Computed values

Formula; Symmetry; Case; Theory; Remark; Result
Y2ZrO3; P-3m1; -; mBEEF; -; atomic volume 13 A^3/atom
double perovskite Sr2AlTaO6; Fm-3m, cubic; [110] axis strained by +2%, remaining dimensions unchanged; TPSSh; -; theoretical bandgap 4.5 eV
CoCu4In; F-43m, cubic; +1.6% (001) biaxial strain, out-of-plane dimension fixed; r²SCAN; doubtful: the cells may be in different spin or electronic states, so their differences needn't come from the stated change; "spin polarization near the Fermi level -54.56 %; largest local magnetic moment (spin contribution) 1.950 μB; strain energy -13.25 meV/atom; half-trace of the in-plane stress tensor (compression negative) 3.045 GPa"
Al4TeSeS2; P1, triclinic; -; HSE06+D3; -; theoretical minimum vertical band gap 2.095 eV
La2Fe2SiGe3; P1, triclinic; -; HSE06; doubtful: it includes the strain energy of another functional's geometry; formation energy from the elements -0.3 eV atom⁻¹
Be3CdHg3S7; R3m, rhombohedral; uniaxial strain ∥ [0001]: -1%; PBEsol; -; "harmonic average of the effective mass of holes over crystal directions 0.251 mₑ; strain energy 0.782 meV/atom; applied uniaxial stress (σ > 0 for tension) -1.194 GPa"
Ba2PtNiO6; Fm-3m; -; HSE12; -; largest local magnetic moment (spin contribution) 1.767 μB
In2Al3N5; C2/m, monoclinic; (001) biaxial strain, ε = +1%; TM; -; electron effective mass 0.21 mₑ
Lu2TeS; R-3m, rhombohedral; -; HSEsol+SOC; -; atomic volume 23 A^3/atom
C4H16Cl6N2Pt; Immm; -; HSE06+D3(BJ); -; theoretical minimum vertical band gap 3.601 eV
LiAs3O8; C2/m, monoclinic; (001) biaxial strain, ε = -1.5%; r²SCAN; -; atomic volume 11 A^3/atom
LaAuSbBi; Pmm2; -3% uniaxial strain along [001], other dimensions held; r²SCAN; -; "density of electronic states g(E) within roughly 0.2 eV on either side of the Fermi level 0.338 states/eV per atom; strain energy 6.274 meV/atom; applied uniaxial stress (σ > 0 for tension) -2.512 GPa"